We ran r²SCAN+rVV10 on triclinic C13H10ClNO (P-1, #2) and found that its 2p-projected electron count per C site in the occupied bands is 2.8, its occupied C 2p band center relative to the valence band maximum is -4.79 eV, its 1s-projected electron count per H site in the occupied bands is 0.7, its occupied H 1s band center relative to the valence band maximum is -5.95 eV, its 2p-projected electron count per O site in the occupied bands is 4.7 and its occupied O 2p band center relative to the valence band maximum is -3.15 eV.

We ran r2SCAN on tetragonal Ca2MgPd4Si3 (P-4m2, #115) and found that its 4d-projected electron count per Pd site in the occupied bands is 9.4, its barycentre of the filled part of the Pd 4d band referenced to the Fermi energy is -3.87 eV, its 3p-projected electron count per Si site in the occupied bands is 3.2 and its barycentre of the filled part of the Si 3p band referenced to the Fermi energy is -3.19 eV.

We ran r2SCAN on cubic ScNi4Zn (F-43m, #216) and found that its 3d-projected electron count per Sc site in the occupied bands is 2.1, its barycentre of the filled part of the Sc 3d band referenced to the Fermi energy is -2.43 eV, its 3d-projected electron count per Ni site in the occupied bands is 8.9, its barycentre of the filled part of the Ni 3d band referenced to the Fermi energy is -2.00 eV, its 3d-projected electron count per Zn site in the occupied bands is 10 and its barycentre of the filled part of the Zn 3d band referenced to the Fermi energy is -7.34 eV.

When monoclinic Na2PtCl6 (P2_1/c, #14) is calculated with r2SCAN, the 5d-projected electron count per Pt site in the occupied bands is 8.0, the occupied Pt 5d band center relative to the valence band maximum is -3.38 eV, the 3p-projected electron count per Cl site in the occupied bands is 5.4 and the occupied Cl 3p band center relative to the valence band maximum is -1.85 eV.

When KNi2Te3 (P-3m1) is calculated with r²SCAN+rVV10, the 5p-projected electron count per Te site in the occupied bands is 4.4 and the occupied Te 5p band center relative to the valence band maximum is -3.23 eV.

When orthorhombic RaLuCuSe3 (Cmcm, #63) is calculated with r²SCAN+rVV10, the 5d-projected electron count per Lu site in the occupied bands is 2.0, the 4f-projected electron count per Lu site in the occupied bands is 14, the occupied Lu 4f band center relative to the valence band maximum is -4.93 eV, the 3d-projected electron count per Cu site in the occupied bands is 9.8, the occupied Cu 3d band center relative to the valence band maximum is -1.89 eV and the 4p-projected electron count per Se site in the occupied bands is 5.0.

When monoclinic Y4RuGa (C2/c, #15) is calculated with r2SCAN, the 4d-projected electron count per Y site in the occupied bands is 1.9, the barycentre of the filled part of the Y 4d band referenced to the Fermi energy is -1.54 eV, the 4d-projected electron count per Ru site in the occupied bands is 7.5, the barycentre of the filled part of the Ru 4d band referenced to the Fermi energy is -2.11 eV, the 4s-projected electron count per Ga site in the occupied bands is 1.2 and the barycentre of the filled part of the Ga 4s band referenced to the Fermi energy is -6.16 eV.

We ran r2SCAN on orthorhombic ZrTaNi2 (Amm2, #38) and found that its 4d-projected electron count per Zr site in the occupied bands is 3.2, its barycentre of the filled part of the Zr 4d band referenced to the Fermi energy is -2.61 eV, its 5d-projected electron count per Ta site in the occupied bands is 4.0, its barycentre of the filled part of the Ta 5d band referenced to the Fermi energy is -2.59 eV, its 3d-projected electron count per Ni site in the occupied bands is 8.7 and its barycentre of the filled part of the Ni 3d band referenced to the Fermi energy is -2.74 eV.

When orthorhombic BaLaAuS3 (Pnma, #62) is calculated with r²SCAN+rVV10, the 5p-projected electron count per Ba site in the occupied bands is 6.0, the occupied Ba 5p band center relative to the valence band maximum is -12.54 eV, the 5d-projected electron count per La site in the occupied bands is 1.8, the 4f-projected electron count per La site in the occupied bands is 0.2, the occupied La 4f band center relative to the valence band maximum is -1.61 eV and the 5d-projected electron count per Au site in the occupied bands is 9.6.

When monoclinic AgMnSnTe3 (P2_1/m, #11) is calculated with r²SCAN+rVV10, the 5p-projected electron count per Sn site in the occupied bands is 1.9, the 5s-projected electron count per Te site in the occupied bands is 1.8, the barycentre of the filled part of the Te 5s band referenced to the Fermi energy is -11.30 eV, the 5p-projected electron count per Te site in the occupied bands is 4.5 and the barycentre of the filled part of the Te 5p band referenced to the Fermi energy is -2.74 eV.

We ran r2SCAN on tetragonal LaY2InC (P4/mmm, #123) and found that its 5d-projected electron count per La site in the occupied bands is 2.1, its 4f-projected electron count per La site in the occupied bands is 0.2, its barycentre of the filled part of the La 4f band referenced to the Fermi energy is -1.27 eV, its 4d-projected electron count per Y site in the occupied bands is 1.8, its 5s-projected electron count per In site in the occupied bands is 1.2 and its barycentre of the filled part of the In 5s band referenced to the Fermi energy is -5.08 eV.

We ran r2SCAN on tetragonal CaScPt2Zn (I-4m2, #119) and found that its 3d-projected electron count per Sc site in the occupied bands is 1.9, its barycentre of the filled part of the Sc 3d band referenced to the Fermi energy is -2.67 eV, its 5d-projected electron count per Pt site in the occupied bands is 9.2, its barycentre of the filled part of the Pt 5d band referenced to the Fermi energy is -3.48 eV, its 3d-projected electron count per Zn site in the occupied bands is 10 and its barycentre of the filled part of the Zn 3d band referenced to the Fermi energy is -7.29 eV.

We ran r2SCAN on orthorhombic Ag2GeSiS4 (Pmn2_1, #31) and found that its 3p-projected electron count per S site in the occupied bands is 4.7 and its occupied S 3p band center relative to the valence band maximum is -3.21 eV.

We ran r²SCAN+rVV10 on C8H9CuN5O3S (P-1) and found that its 3d-projected electron count per Cu site in the occupied bands is 9.3, its occupied Cu 3d band center relative to the valence band maximum is -2.76 eV, its 2p-projected electron count per C site in the occupied bands is 2.6, its occupied C 2p band center relative to the valence band maximum is -5.66 eV, its 2p-projected electron count per O site in the occupied bands is 4.5 and its occupied O 2p band center relative to the valence band maximum is -4.46 eV.

We ran r2SCAN on NpOsSi (Pnma) and found that its 3p-projected electron count per Si site in the occupied bands is 2.5 and its barycentre of the filled part of the Si 3p band referenced to the Fermi energy is -3.71 eV.

We ran r2SCAN on tetragonal Y7Sn3C2 (I4/mmm, #139) and found that its 4d-projected electron count per Y site in the occupied bands is 1.9, its 5s-projected electron count per Sn site in the occupied bands is 1.4, its barycentre of the filled part of the Sn 5s band referenced to the Fermi energy is -7.59 eV, its 5p-projected electron count per Sn site in the occupied bands is 3.3, its barycentre of the filled part of the Sn 5p band referenced to the Fermi energy is -2.18 eV and its 2p-projected electron count per C site in the occupied bands is 3.3.

When Pb2NbO2(SeO3)2Cl (P21) is calculated with r2SCAN, the 4p-projected electron count per Se site in the occupied bands is 2.1, the occupied Se 4p band center relative to the valence band maximum is -4.84 eV, the 3p-projected electron count per Cl site in the occupied bands is 5.5, the occupied Cl 3p band center relative to the valence band maximum is -1.49 eV, the 2p-projected electron count per O site in the occupied bands is 4.8 and the occupied O 2p band center relative to the valence band maximum is -2.69 eV.

When rhombohedral ScZr2Ir4Zn (R-3m, #166) is calculated with r2SCAN, the 3d-projected electron count per Zn site in the occupied bands is 10 and the barycentre of the filled part of the Zn 3d band referenced to the Fermi energy is -7.56 eV.

When tetragonal Ni2Rh4GaAl (P4/mmm, #123) is calculated with r2SCAN, the 4p-projected electron count per Ga site in the occupied bands is 2.3, the barycentre of the filled part of the Ga 4p band referenced to the Fermi energy is -4.15 eV, the 3p-projected electron count per Al site in the occupied bands is 2.2 and the barycentre of the filled part of the Al 3p band referenced to the Fermi energy is -4.09 eV.

We ran r2SCAN on SrAuF4 (I4/mcm) and found that its 5d-projected electron count per Au site in the occupied bands is 9.1, its occupied Au 5d band center relative to the valence band maximum is -2.58 eV, its 2p-projected electron count per F site in the occupied bands is 5.7 and its occupied F 2p band center relative to the valence band maximum is -4.00 eV.

We ran r²SCAN+U on NiTi2(PO4)3 (R-3c) and found that its 2p-projected electron count per O site in the occupied bands is 5.0 and its occupied O 2p band center relative to the valence band maximum is -5.74 eV.

We ran r2SCAN on SrNi4As2 (R-3m) and found that its 3d-projected electron count per Ni site in the occupied bands is 8.9, its barycentre of the filled part of the Ni 3d band referenced to the Fermi energy is -1.88 eV, its 4s-projected electron count per As site in the occupied bands is 1.7, its barycentre of the filled part of the As 4s band referenced to the Fermi energy is -11.99 eV, its 4p-projected electron count per As site in the occupied bands is 4.1 and its barycentre of the filled part of the As 4p band referenced to the Fermi energy is -4.25 eV.

We ran r2SCAN on triclinic Y7Ta3O18 (P-1, #2) and found that its 4d-projected electron count per Y site in the occupied bands is 1.1, its occupied Y 4d band center relative to the valence band maximum is -2.60 eV, its 5d-projected electron count per Ta site in the occupied bands is 2.3, its occupied Ta 5d band center relative to the valence band maximum is -3.98 eV, its 2p-projected electron count per O site in the occupied bands is 4.9 and its occupied O 2p band center relative to the valence band maximum is -2.20 eV.

When monoclinic Na2Tl2B10O17 (C2/c, #15) is calculated with r2SCAN, the 2p-projected electron count per O site in the occupied bands is 4.9 and the occupied O 2p band center relative to the valence band maximum is -3.18 eV.